Simulation summary

We ran HSE06 on the (100) Na3Tl2Br5 surface (C2/m) (18.9 Å thick) and found that its specific surface energy is 0.2 J/m2.
We ran PBEsol on Fe5Pt2PdNi2 (P4/mmm) and found that its E_form is -0.1 eV per atom.